Al7BN8 in No. 8, Co_{Al}, ordered alloy, Wyckoff position 4b, coordinated by 4 N at an average distance of 1.90 Å by r²SCAN with HSE06 band edges (remark: less sure for a partly filled d or f shell; an unsure finite-size correction; the host's gap may be too narrow; this method missed its lab check) -> triple donor level (2+/3+) above Ev 0.51 eV, triple donor level (2+/3+) below Ec 4.58 eV
low quartz (SiO2), (Mg_{Si}–N_{O}) defect complex, lowest-energy configuration for each charge state by HSE (remark: its two charges lie on unlike sites or axes; not checked against measurements) -> donor level (0/+) above Ev 2.40 eV
B-Nb2O5 in C2/c, N on O's site, on the 8f site with 2 Nb neighbours at a mean 1.94 Å by r²SCAN with HSE06 band edges (remark: an unsure finite-size correction; the host's gap is unsure; this method missed its lab check) -> transition level (5+/7+) above Ev 1.52 eV, transition level (5+/7+) below Ec 2.54 eV
wurtzite BeO, Ar_{i} by DD-RSH-CAM (remark: the carriers may be the host's own; a lower state may be missing; the host's gap may be too wide; the guest may have taken a host atom's site; this method missed its lab check) -> transition level (0/2+) above Ev 4.82 eV, transition level (0/2+) below Ec 6.84 eV
CuAu-I ordered InGaAs2 in P-4m2, Ag on Ga's site, net spin 1 μB at charge -1 and 0 μB at charge -2 by r²SCAN (remark: one charge would lose its carrier to a band; this method missed its lab check) -> double acceptor level (2-/-) above Ev 0.40 eV, double acceptor level (2-/-) below Ec -0.10 eV
rhombohedral YOF, Cd_{Y} by DD-RSH-CAM (remark: the host's gap may be too wide; this method missed its lab check) -> transition level (-/+) above Ev 2.69 eV, transition level (-/+) below Ec 5.84 eV
β-Ga2O3, (Be_{Ga}–Hf_{Ga}) defect complex, lowest-energy configuration for each charge state by HSE (remark: its two charges lie on unlike sites or axes; not checked against measurements) -> donor level (0/+) above Ev 0.74 eV, dε(+1/0)/dP, referenced to the VBM -15 meV/GPa, pressure derivative of the (+1/0) level depth below the conduction-band minimum 61 meV/GPa
AlN, (Mg_{Al}–Zn_{Al}) defect complex, lowest-energy configuration for each charge state by HSE (remark: the spin is unsure; not checked against measurements) -> donor level (0/+) above Ev 0.17 eV, dε(+1/0)/dP, referenced to the VBM -4 meV/GPa, pressure derivative of the (+1/0) level depth below the conduction-band minimum 47 meV/GPa
an extra Au atom in amorphous Al2O3, mean over cells' lowest sites by DD-PBE0 on r²SCAN geometries (remark: not checked against measurements; a learned potential made the glass) -> triple donor level (2+/3+) above Ev 1.96 eV, double donor level (+/2+) above Ev 2.09 eV, transition level (-/+) above Ev 4.36 eV
inverse spinel Zn2SnO4 in No. 91, Ag_{i} by r²SCAN with HSE06 band edges (remark: a lower state may be missing; less sure for a partly filled d or f shell; a charge may not be stable; an unsure finite-size correction; the carriers may be the host's own; the host's gap may be too narrow; the guest may have taken a host atom's site) -> transition level (3+/4+) above Ev 0.25 eV, transition level (3+/4+) below Ec 3.02 eV
anatase TiO2 in I41/amd, Ni on Ti's site, net spin 1 μB at charge -1 and 2 μB at charge -2 by HSE -> double acceptor level (2-/-) above Ev 1.56 eV, double acceptor level (2-/-) below Ec 2.12 eV
OH on S's site in free-standing monolayer MoSSe (Janus 2H) by rev-vdW-DF2 (remark: a carrier spreads over the cell; such values missed their lab check) -> donor level (0/+) above Ev 1.17 eV, donor level (0/+) below Ec 0.45 eV, (+1/0) charge transition level relative to the vacuum level -4.70 eV